Computed values

Within vdW-DF-C09, ScFeCo (Imma) is found to have a magnetic moment of 0.9 μB/atom. Within r²SCAN, RuCuAl (Imma) (ε_[001] = -0.5%, uniaxial) is found to have a magnetic moment of 0.3 μB/atom. Within TPSS, FeNiAs (P$\bar{6}$2m) (remark: not the ground state) is found to have a magnetic moment of 0.7 μB/atom. Ta$_2$TiWCo$_8$ (P$\bar{4}$m2) was studied in N12, where its magnetic moment equals 0.2 μB/atom. Ag$_6$Co (R$\bar{3}$) was studied in r²SCAN, where its magnetic moment equals 0.3 μB/atom. Within HSE06, NpSn$_3$ (P4/mmm) (under biaxial strain of +1% in the (100) plane) is found to have a magnetic moment of 0.0 μB/atom. Within PBEsol, HfTiCoIn (P4mm) is found to have a magnetic moment of 0.1 μB/atom. FeRuPt$_4$Ni$_4$ (P4mm) was studied in optB88-vdW, where its magnetic moment equals 0.6 μB/atom. Within PBEsol, TiFe$_6$Ge$_6$ (Immm) is found to have a magnetic moment of 0.6 μB/atom. VCuTe2 (P21/m) (spins 90° spiral) was studied in LDA, where its magnetic moment equals 0.0 μB/atom. PtNi$_4$ (I4/mmm) (FM spin arrangement) was studied in LDA (VWN), where its magnetic moment equals 0.5 μB/atom. Sm$_6$TaO$_{12}$ (R$\bar{3}$) was studied in PBEsol, where its magnetic moment equals 1.5 μB/atom. CrPt3 (P63/mmc) (spins up-down-up-down) was studied in AM05, where its magnetic moment equals 0.0 μB/atom. When CrPt3 (Cu3Au type, Pm-3m) is measured, the saturation moment per atom is 0.545 μB (0 K, ordered state). Within PBEsol, RbEuSe$_2$ (R$\bar{3}$m) is found to have a magnetic moment of 1.5 μB/atom. Within TPSS, MnCr$_2$SnO$_6$ (R3) is found to have a magnetic moment of 0.1 μB/atom. Within r²SCAN, NbFe3 (Pm-3m) (on the lattice of VFe3) is found to have a magnetic moment of 1.2 μB/atom. La2CuN3 (Immm) was studied in PBEsol, where its magnetic moment equals 0.0 μB/atom. CrSn$_2$ (P6$_2$22) (+1.5% equibiaxial strain in (0001), other strain components zero) was studied in optB88-vdW, where its magnetic moment equals 0.8 μB/atom. LaMn$_2$SiN (Cmcm) (ε_[100] = +1.5%, uniaxial) was studied in r²SCAN, where its magnetic moment equals 0.0 μB/atom. SmCo3B2 (P6/mmm) (-1.2% uniaxial strain along [0001]) was studied in PBEsol, where its magnetic moment equals 0.8 μB/atom. Experiment gives unstrained SmCo3B2 (P6/mmm) a saturation moment per atom of 0.0297 μB. TiNiSi-type MnCoSi (ε_[010] = +1%, uniaxial) was studied in r²SCAN, where its magnetic moment equals 1.3 μB/atom. Within PBEsol, PuSe (Pm$\bar{3}$m) is found to have a magnetic moment of 3.0 μB/atom. Within rMS-RPBEl, U$_2$Ir$_2$Ga (P4/mbm) is found to have a magnetic moment of 0.1 μB/atom. Co$_3$Ge (Cmcm) (FM spin arrangement) was studied in r²SCAN (remark: doubtful: it relaxed to a cell whose proportions differ from the given one's by over 8%), where its magnetic moment equals 1.0 μB/atom.